Computed values

Task: estimate the r2SCAN+SOC result for Ag6 O6 Te1 (R-3) (remark: The undoped crystal's own electrons and holes change the coefficient by 10 μV/K or more up to 10¹⁹ per cm³ at 600 K and up to 10²⁰ at 900 K, and the second set's often at heavier doping and lower temperature too. Those values, of which some even have their sign reversed, hang on the gap, and on giving electrons and holes the same relaxation time. r2SCAN usually makes a gap too narrow. HSE06 gives these bands a gap of 1.20 eV).
Answer: intrinsic σ/τ along the a axis at 300 K 0.0016 ×10¹⁸ per Ω m s, intrinsic σ/τ along the a axis at 600 K 0.23 ×10¹⁸ per Ω m s, intrinsic σ/τ along the a axis at 900 K 1.4 ×10¹⁸ per Ω m s, c-axis electrical conductivity per relaxation time σ/τ of the undoped material at 300 K 0.0011 ×10¹⁸ per Ω m s, c-axis electrical conductivity per relaxation time σ/τ of the undoped material at 600 K 0.16 ×10¹⁸ per Ω m s and c-axis electrical conductivity per relaxation time σ/τ of the undoped material at 900 K 0.97 ×10¹⁸ per Ω m s